DFT results

Crystal & Symmetry & Case & Method & Frequency below which heat is carried (50%) [cm-1] & Frequency below which heat is carried (90%) [cm-1] \\
\hline
hexagonal gadolinium oxide & - & at 300 K & r²SCAN & 70 & 307 \\
Zr3N4 & Pnma & at 300 K & r²SCAN & 99 & 250 \\
Cu2MnSiS4 & I-42m & at 300 K & r²SCAN & 37 & 72 \\
yttrium oxyfluoride & No. 62 & at 300 K & r²SCAN & 89 & 242 \\
fergusonite gadolinium niobate & - & at 300 K & r²SCAN & 67 & 295 \\
BaSrMgTe₃ & Pnma, No. 62 & T = 600 K & r2SCAN+rVV10 & 33 & 87 \\
Yb$_{2}$O$_{2}$CN$_{2}$ & No. 164 & at 300 K & r²SCAN & 72 & 157 \\
Mg$_{2}$V$_{3}$O$_{8}$ (magnesium vanadium oxide) & No. 12 & at 600 K & r2SCAN+U & 89 & 259 \\
FrAs$_{4}$O$_{6}$Cl & No. 191 & at 300 K & r2SCAN+rVV10 & 138 & 236 \\
ZnGeO3 & C2/c & at 600 K & r²SCAN & 59 & 251 \\
TiSrGeO$_{5}$ & No. 14 & at 300 K & r²SCAN & 68 & 289 \\
intermetallic TiMnIrSn & No. 216 & at 300 K & r²SCAN & 40 & 124 \\
CaMgNiF₆ & P-31c, No. 163 & T = 300 K & r2SCAN+U & 71 & 200 \\
PtTe$_{2}$F & No. 12 & at 600 K & r2SCAN+rVV10 & 48 & 84 \\
SrVO$_{5}$P & No. 15 & at 300 K & r2SCAN+U & 89 & 453 \\
platinum disulfide & No. 166 & at 600 K & r2SCAN+rVV10 & 93 & 140 \\
Ba$_{5}$SrS$_{6}$ (barium strontium sulfide) & No. 12 & at 600 K & r2SCAN+rVV10 & 35 & 86 \\
Y$_{3}$NiAlS$_{7}$ (yttrium nickel aluminum sulfide) & No. 173 & at 300 K & r²SCAN & 43 & 99 \\
ScYO$_{2}$S & No. 99 & at 300 K & r²SCAN & 77 & 260 \\
thenardite-type cadmium orthosilicate & - & at 600 K & r²SCAN & 52 & 291 \\
PrCuS2 & P21/c & at 300 K & r²SCAN & 34 & 118 \\
lithium disilicate & No. 37 & at 300 K & r²SCAN & 67 & 271 \\
MgGaRhO4 & P4122 & at 600 K & r²SCAN & 66 & 124 \\
tellurium & No. 148 & at 300 K & r2SCAN+rVV10 & 32 & 78 \\
BiNi$_{2}$ScO$_{6}$ (bismuth nickel scandium oxide) & No. 146 & at 600 K & r2SCAN+U & 56 & 110 \\
Mg$_{3}$SeO$_{6}$ & No. 148 & at 300 K & r²SCAN & 94 & 185 \\
zinc-blende beryllium selenide & - & at 600 K & r²SCAN & 122 & 175 \\
Zn$_{4}$Se$_{3}$S & No. 215 & at 600 K & r²SCAN & 38 & 91 \\
BiScIn2O6 & R3 & at 600 K & r²SCAN & 41 & 155 \\
Zn4OS3 & P-43m & at 300 K & r²SCAN & 48 & 95 \\
Al2Se2S & Imm2 & at 600 K & r2SCAN+rVV10 & 58 & 118 \\
Cd2TeS & R3m & at 300 K & r2SCAN+rVV10 & 28 & 70 \\